{"compound": "a-InGaZnO4 model prepared by cooling at 270 K/ps", "system": "Zn atom (bonded to 4 O; 3.01 Å from the defect) at interstitial H (charge -1; as a hydroxyl; nearest metals Zn at 2.4 Å, Zn at 2.4 Å, In at 2.5 Å, Ga at 2.6 Å and In at 2.6 Å)", "method": "r²SCAN", "remark": "such values missed their lab check; a learned potential made the glass; metals trap two of the electrons, and in HSE06 such forms are almost never as stable as charge +1", "nuclear quadrupole coupling constant C_Q of ⁶⁷Zn [MHz]": 25.4, "quadrupolar asymmetry": 0.73}
{"compound": "amorphous oxide with a metal composition of In:Ga:Zn = 1:2:1", "system": "Zn atom (bonded to 4 O; 3.85 Å from the defect) at an O vacancy (charge 0; the missing O was bonded to 1 In and 2 Ga; nearest metals In at 1.6 Å, Ga at 1.7 Å, Ga at 2.1 Å, Ga at 3.5 Å and Ga at 3.7 Å)", "method": "r²SCAN", "remark": "such values missed their lab check; a learned potential made the glass", "nuclear quadrupole coupling constant C_Q of ⁶⁷Zn [MHz]": 30.9, "quadrupolar asymmetry": 0.27}
{"compound": "amorphous oxide with a metal composition of In:Ga:Zn = 1:1:2", "system": "Zn atom (bonded to 4 O; 2.59 Å from the defect) at interstitial H (charge +1; as a hydroxyl; nearest metals Zn at 2.3 Å, In at 2.5 Å, Zn at 2.6 Å, In at 2.7 Å and Zn at 3.2 Å)", "method": "LAK on r2SCAN geometries", "remark": "such values missed their lab check; a learned potential made the glass; the sign means little, as η is near 1", "nuclear quadrupole coupling constant C_Q of ⁶⁷Zn [MHz]": 20.7}
{"compound": "amorphous oxide with a metal composition of In:Ga:Zn = 2:2:1", "system": "Zn atom (bonded to 4 O at 1.85 to 2.13 Å), defect-free, quenched sample 1", "method": "r²SCAN", "remark": "such values missed their lab check; a learned potential made the glass", "nuclear quadrupole coupling constant C_Q of ⁶⁷Zn [MHz]": 34.4, "quadrupolar asymmetry": 0.84}
{"compound": "amorphous In-Ga-Zn oxide (In:Ga:Zn = 1:3:6)", "system": "Zn atom (bonded to 4 O; 2.06 Å from the defect) at an O vacancy (charge +2; the missing O was bonded to 1 Ga and 3 Zn; nearest metals Zn at 2.1 Å, Ga at 2.3 Å, Zn at 2.5 Å, Zn at 2.6 Å and Zn at 3.1 Å)", "method": "LAK on r2SCAN geometries", "remark": "such values missed their lab check; a learned potential made the glass; includes a lasting rearrangement of the glass", "nuclear quadrupole coupling constant C_Q of ⁶⁷Zn [MHz]": 30.2}
{"compound": "amorphous In-Zn oxide (In:Zn = 1:1)", "system": "Zn atom (bonded to 4 O; 3.35 Å from the defect) at an O vacancy holding two H (charge 0; as two H on metals; the missing O was bonded to 4 In; nearest metals In at 2.1 Å, In at 2.1 Å, In at 2.3 Å, In at 2.5 Å and In at 3.5 Å)", "method": "LAK on r2SCAN geometries", "remark": "such values missed their lab check; a learned potential made the glass; includes a lasting rearrangement of the glass", "nuclear quadrupole coupling constant C_Q of ⁶⁷Zn [MHz]": 11.0}
{"compound": "amorphous In-Ga-Zn oxide (In:Ga:Zn = 1:1:4)", "system": "Zn atom (bonded to 4 O; 3.57 Å from the defect) at interstitial H (charge +1; as a hydroxyl; nearest metals Zn at 2.3 Å, Zn at 2.5 Å, Zn at 2.5 Å, In at 2.6 Å and Ga at 2.7 Å)", "method": "LAK on r2SCAN geometries", "remark": "such values missed their lab check; a learned potential made the glass", "nuclear quadrupole coupling constant C_Q of ⁶⁷Zn [MHz]": 14.7}
{"compound": "amorphous oxide with a metal composition of In:Ga:Zn = 5:1:6", "system": "Zn atom (bonded to 4 O; 3.23 Å from the defect) at interstitial H (charge -1; as H on metal; nearest metals Zn at 1.6 Å, In at 2.0 Å, Zn at 3.0 Å, Ga at 3.1 Å and Zn at 3.2 Å)", "method": "LAK on r2SCAN geometries", "remark": "such values missed their lab check; a learned potential made the glass; usually not the lowest form at this charge", "nuclear quadrupole coupling constant C_Q of ⁶⁷Zn [MHz]": -22.8}
{"compound": "a-InZnO (In:Zn = 1:3)", "system": "Zn atom (bonded to 4 O; 3.19 Å from the defect) at an O vacancy holding two H (charge +2; as one H on metal and a hydroxyl; the missing O was bonded to 1 In and 3 Zn; nearest metals Zn at 1.9 Å, Zn at 1.9 Å, In at 2.4 Å, Zn at 2.5 Å and Zn at 3.0 Å)", "method": "HSE06 on r2SCAN geometries", "remark": "such values missed their lab check; a learned potential made the glass", "nuclear quadrupole coupling constant C_Q of ⁶⁷Zn [MHz]": -25.1}
{"compound": "a-GaZnO (Ga:Zn = 1:2)", "system": "Zn atom (bonded to 4 O at 1.89 to 2.04 Å), defect-free, quenched sample 1", "method": "LAK on r2SCAN geometries", "remark": "such values missed their lab check; a learned potential made the glass", "nuclear quadrupole coupling constant C_Q of ⁶⁷Zn [MHz]": 22.5}
{"compound": "amorphous oxide with a metal composition of In:Ga:Zn = 1:4:1", "system": "Zn atom (bonded to 4 O; 2.51 Å from the defect) at interstitial H (charge -1; as H on metal; nearest metals Ga at 1.6 Å, Zn at 2.5 Å, Ga at 2.7 Å, In at 2.9 Å and In at 3.3 Å)", "method": "r²SCAN", "remark": "such values missed their lab check; a learned potential made the glass; usually not the lowest form at this charge", "nuclear quadrupole coupling constant C_Q of ⁶⁷Zn [MHz]": -23.8, "quadrupolar asymmetry": 0.27}
{"compound": "amorphous In-Ga-Zn oxide (In:Ga:Zn = 3:2:1)", "system": "Zn atom (bonded to 4 O; 3.57 Å from the defect) at interstitial H (charge +1; as a hydroxyl; nearest metals In at 2.5 Å, In at 2.7 Å, In at 2.7 Å, In at 2.9 Å and Ga at 2.9 Å)", "method": "r²SCAN", "remark": "such values missed their lab check; a learned potential made the glass", "nuclear quadrupole coupling constant C_Q of ⁶⁷Zn [MHz]": 21.1, "quadrupolar asymmetry": 0.49}